| compound | symmetry | case | method | specific surface energy [J/m^2] |
|---|---|---|---|---|
| tetragonal Cs3K2Cl5 | #123 | (110) surface plane, 5.7 Å slab | DFT-PBE | 0.14 |
| rhombohedral Ga2GeTe | #160 | (11-20) surface plane, 6.2 Å slab | DFT (LDA) | 0.64 |